{"compound": "NiNbTe₅", "space_group": "Cmcm", "system": "r2SCAN-relaxed structure, a < b < c", "method": "LAK", "remark": "without dispersion, so weakly bound layers or chains may lie too far apart", "Sharvin conductance per unit area through the (001) plane [×10¹⁵ S/m²]": 0.199, "Sharvin conductance per unit area through the (100) plane [×10¹⁵ S/m²]": 0.283, "Sharvin conductance per unit area through the (010) plane [×10¹⁵ S/m²]": 0.0646, "Sharvin conductance per unit area through the (110) plane [×10¹⁵ S/m²]": 0.274, "Sharvin conductance per unit area through the (101) plane [×10¹⁵ S/m²]": 0.279, "Sharvin conductance per unit area through the (011) plane [×10¹⁵ S/m²]": 0.142}
{"compound": "anatase TiO2 with 1 Y for Ti and 1 F for O in 16 formula units", "system": "lowest arrangement found, stress-free, space group Pm, the ideal anatase cell's axes a ≤ b", "method": "LDA", "remark": "not checked against measurements; the cell is polar, so this may be a frozen ferroelectric's response; its symmetry isn't settled; includes local shifts around the defects", "ionic polarisation (point-charge model, formal valences) [μC/cm²]": 2.2}
{"compound": "single Sn atom on S-deficient freestanding monolayer 1T-ZrS₂, with a closest pair of S atoms removed from the top and bottom surfaces", "system": "adsorbed state, relaxed", "method": "r2SCAN+rVV10", "remark": "the spin state depends on the k-mesh", "μ_Sn (Hirshfeld) [μB]": 0.01, "net spin moment [μB]": 4}
{"compound": "wurtzite Zn₀.₆₇Mg₀.₃₃O:Al with 12.5% cation-site substitution and 6.25% of cation sites vacant for charge compensation", "system": "σ = 0, single SQS configuration, Zn₂₃Mg₁₆Al₆O₄₈", "method": "r2SCAN+rVV10", "(Z*11 + Z*22)/2 of O, mean, with axis 3 along c [e]": -1.90, "Z*33(O), mean, with axis 3 along c [e]": -1.97}